When an ordered monolayer of the carboxylic acid C19H38O2 (R-COOH → RCOO* + ½ H2, R = octadecyl) on bare Cu(111) (4.55 molecules per nm², 1 per cell) is calculated with rev-vdW-DF2, the total number of gauche linkages in the tails is 0 per cell, the average number of bonds to the surface is 2 per molecule and the mean molecule–substrate oxygen–copper bond distance is 1.99 angstrom.